First-principles data

Y₃ScO₆ [R3̄], K_Sc (site 1 of 2), 1-in-4 replacement / r²SCAN / total spin moment per cell: 2 μB / max. atomic spin moment ms: 0.226 μB
MnFeCo₃PtNi₂ [P2/m] / r2SCAN+rVV10 / magnetic moment per atom: 1.7 Bohr magnetons per atom
Rb₂TiBr₄I₂(010) surface [C2/m], 7.5 Å thick film / PBEsol / VBM depth below vacuum: 6.1 eV
TlAu₃O₆ [C2/m], sheet, 2 monolayers / LDA / cleavage energy Ecl: 0.6 J m⁻²
tetragonal Pt3Al [P4/mbm], bismuth-on-aluminum substitution, 1/8 substitution / rev-vdW-DF2 / density of states within about 0.4 eV of the Fermi energy: 0.511 states/eV per atom
YPd6Ga4 [P-6m2], Hg substituting for Ga (9-fold site), 1 in 12 / vdW-DF3-opt1 (remark: doubtful: it includes the strain energy of another functional's geometry) / ΔE_sub: 2.0 eV
Ag₇Cu₂(101̄0) surface [P3̄m1], 9.8 Å thick film / PBEsol / WF: 4.4 eV
HfZrO₄ [I4₁md], neutral v_Hf, 24 atoms/cell / evGW0@r2SCAN / theoretical widest band gap in the vicinity of the Fermi level: 2.483 eV / theoretical occupied-unoccupied gap: 2.190 eV